Simulation summary

compound & symmetry & case & functional & remark & result \\
\hline
orthorhombic Al$_3$Au$_2$IrTi$_2$Hf & Amm2 & - & r2SCAN & - & density of states within about 0.2 eV of the Fermi energy 0.567 states/eV per atom \\
orthorhombic CuPd$_4$La & Cmmm & - & r2SCAN & - & density of states within about 0.2 eV of the Fermi energy 0.422 states/eV per atom; isotropically averaged Drude plasma energy 3.729 eV; direction-averaged ρλ 18.60 10⁻¹⁶ Ω m² \\
cubic AuRhNb$_6$ & Pm$\bar{3}$ & - & HSE06 & - & density of states within about 0.2 eV of the Fermi energy 0.765 states/eV per atom; Hill shear modulus 89.47 GPa; VRH-averaged elastic modulus E 235.4 GPa; single-crystal elastic constant C11 393.1 GPa; single-crystal elastic constant C12 122.4 GPa; single-crystal elastic constant C44 67.40 GPa \\
orthorhombic Nb$_2$ZrCN$_2$ & Imm2 & - & PBEsol & - & density of states within about 0.2 eV of the Fermi energy 0.328 states/eV per atom; Hill shear modulus 171.0 GPa; VRH-averaged elastic modulus E 429.9 GPa; isotropically averaged Drude plasma energy 6.796 eV; direction-averaged ρλ 8.612 10⁻¹⁶ Ω m²; Hill-averaged Poisson ratio 0.257 \\
CrB-type ZrSi & - & +3% biaxial strain in (010), no Poisson relaxation & r2SCAN & - & density of states within about 0.2 eV of the Fermi energy 0.311 states/eV per atom; strain energy 33.28 meV atom⁻¹; average in-plane stress (tensile positive) 9.331 GPa \\
V2SiSb3 & P-4m2 & on the lattice of Ti2SiSb3 & MS2 & - & density of states within about 0.2 eV of the Fermi energy 0.476 states/eV per atom \\
Ti4C2AsSe & P-6m2 & - & HSE12s+SOC & - & density of states within about 0.2 eV of the Fermi energy 0.310 states/eV per atom \\
tetragonal PdNiRh$_4$La$_2$B$_2$ & I4/mmm & under uniaxial strain of +3% in the [001] direction & SCAN+rVV10 & - & density of states within about 0.2 eV of the Fermi energy 0.220 states/eV per atom \\
monoclinic BiPbAg & C2/m & - & r2SCAN & doubtful: the cells may differ in a second way, such as a distortion that only some of them made, so their differences needn't come from the stated change & density of states within about 0.2 eV of the Fermi energy 0.289 states/eV per atom \\
tetragonal Ni$_2$SrSi$_2$ & I4/mmm & - & r2SCAN & - & density of states within about 0.2 eV of the Fermi energy 0.560 states/eV per atom \\
cubic YSr$_3$O & Pm$\bar{3}$m & - & LDA & - & density of states within about 0.2 eV of the Fermi energy 0.938 states/eV per atom; Hill shear modulus 17.46 GPa; VRH-averaged elastic modulus E 45.11 GPa; single-crystal elastic constant C11 45.89 GPa; single-crystal elastic constant C12 31.16 GPa; single-crystal elastic constant C44 30.73 GPa \\
Mg3Pt4Zn & I4/mmm & - & LDA & - & density of states within about 0.2 eV of the Fermi energy 0.225 states/eV per atom \\
tetragonal Au$_4$Lu & I4/mmm & - & PBEsol & - & density of states within about 0.2 eV of the Fermi energy 0.405 states/eV per atom; Hill shear modulus 31.83 GPa; VRH-averaged elastic modulus E 88.52 GPa; single-crystal elastic constant C11 163.8 GPa; single-crystal elastic constant C12 130.5 GPa; single-crystal elastic constant C13 109.7 GPa \\
tetragonal Zn$_2$AuLaGe & I4mm & - & vdW-DF-C09 & - & density of states within about 0.2 eV of the Fermi energy 0.412 states/eV per atom \\
infinite-layer NiLaO$_2$ & - & -2.4% biaxial strain in (001), no Poisson relaxation & LDA+U & - & density of states within about 0.2 eV of the Fermi energy 0.121 states/eV per atom; spin polarisation in the vicinity of the Fermi level 35.49 %; maximum spin magnetic moment on a single atom 0.834 μB \\
hexagonal diamond Sn & - & - & PBEsol & - & density of states within about 0.2 eV of the Fermi energy 0.054 states/eV per atom \\
Ti2Cr & Cmcm & -1.5% biaxial strain in the (001) plane, other dimensions held & LAK & - & density of states within about 0.2 eV of the Fermi energy 1.210 states/eV per atom \\
orthorhombic LaBa & Cmmm & - & LDA & - & density of states within about 0.2 eV of the Fermi energy 2.210 states/eV per atom; mean Fermi velocity ⟨v$_F$⟩ 2.027 10⁵ m/s \\
rhombohedral NbBS & R$\bar{3}$m & - & r2SCAN+D3(BJ)-ATM & - & density of states within about 0.2 eV of the Fermi energy 0.186 states/eV per atom \\
tetragonal Mo$_2$NbTa & P4/mmm & - & HSEsol+SOC & - & density of states within about 0.2 eV of the Fermi energy 0.552 states/eV per atom; mean Fermi velocity ⟨v$_F$⟩ 7.467 10⁵ m/s \\
tetragonal Au$_2$Y$_3$Ge & P4/mmm & - & HSE03 & - & density of states within about 0.2 eV of the Fermi energy 0.509 states/eV per atom \\
hcp Sr & P63/mmc & - & BLYP & - & density of states within about 0.2 eV of the Fermi energy 1.233 states/eV per atom; mean Fermi velocity ⟨v$_F$⟩ 1.766 10⁵ m/s \\
hexagonal AuAgNa$_2$Te$_2$ & P$\bar{6}$m2 & - & PBEsol & - & density of states within about 0.2 eV of the Fermi energy 0.029 states/eV per atom; Hill shear modulus 12.45 GPa; VRH-averaged elastic modulus E 33.24 GPa; single-crystal elastic constant C11 97.95 GPa; single-crystal elastic constant C12 66.64 GPa; single-crystal elastic constant C13 13.62 GPa \\
B2 GaCo & Pm$\bar{3}$m & uniaxial ε_[001] = +2%, ε$_⊥$ = 0 & LAK & doubtful: the average over energy may be far from the value at the Fermi level itself, and can even change the other way & density of states within about 0.2 eV of the Fermi energy 0.602 states/eV per atom; mean Fermi velocity ⟨v$_F$⟩ 2.410 10⁵ m/s \\
cubic ZnSr$_3$O & Pm$\bar{3}$m & lattice fixed to that of Ca$_3$ZnO & LDA & - & density of states within about 0.2 eV of the Fermi energy 0.794 states/eV per atom \\
cubic AgPtMo$_6$ & Pm$\bar{3}$ & - & r2SCAN+rVV10 & - & density of states within about 0.2 eV of the Fermi energy 0.765 states/eV per atom \\
tetragonal Au$_3$Zr$_2$Cd & P4/mmm & - & LDA & - & density of states within about 0.2 eV of the Fermi energy 0.708 states/eV per atom \\
tetragonal CoFeLaP$_2$ & I$\bar{4}$m2 & - & r2SCAN & - & density of states within about 0.2 eV of the Fermi energy 0.473 states/eV per atom; Hill shear modulus 82.78 GPa; VRH-averaged elastic modulus E 206.2 GPa; single-crystal elastic constant C11 290.6 GPa; single-crystal elastic constant C12 77.83 GPa; single-crystal elastic constant C13 89.41 GPa \\
cubic AgCa$_2$Si & Fm$\bar{3}$m & - & TM & - & density of states within about 0.2 eV of the Fermi energy 0.417 states/eV per atom; mean Fermi velocity ⟨v$_F$⟩ 5.281 10⁵ m/s \\
hexagonal ZnSc$_3$O & P6$_3$/m & - & PBEsol & - & density of states within about 0.2 eV of the Fermi energy 1.022 states/eV per atom; Hill shear modulus 52.73 GPa; VRH-averaged elastic modulus E 133.0 GPa; single-crystal elastic constant C11 185.1 GPa; single-crystal elastic constant C12 53.64 GPa; single-crystal elastic constant C13 40.32 GPa \\
tetragonal NiCo$_2$W & P4/mmm & - & r2SCAN & - & density of states within about 0.2 eV of the Fermi energy 0.498 states/eV per atom; mean Fermi velocity ⟨v$_F$⟩ 2.443 10⁵ m/s \\
tetragonal AuPtSr$_2$N & P4/mmm & - & SCAN+rVV10 & - & density of states within about 0.2 eV of the Fermi energy 0.358 states/eV per atom \\